Computed values

With LDA, we obtain for Hf₃VO₈ (Immm) (remark: doubtful: it includes the strain energy of another functional's geometry) a ΔE_mix vs. P42/mnm VO₂ and P42/mnm HfO₂ of 74.44 meV/atom.